Computed values

| Formula | Symmetry | Theory | Result |
|---|---|---|---|
| cubic BaCaInZn | F-43m | r²SCAN | interband ε2 at 3 eV 5.2; interband ε2 at 5 eV 3.7 |
| trigonal Al4C3NV8 | P-3m1 | r²SCAN | interband ε2 at 3 eV 16; interband ε2 at 5 eV 13 |
| cubic CoScZnZr | F-43m | r²SCAN | interband ε2 at 0.5 eV 34; interband ε2 at 0.75 eV 43; interband ε2 at 1 eV 27; interband ε2 at 1.25 eV 18; interband ε2 at 1.5 eV 17; interband ε2 at 2 eV 17 |
| orthorhombic BaCuSb3 | Cmcm | r2SCAN+rVV10 | interband ε2 at 3 eV 13; interband ε2 at 5 eV 7.4 |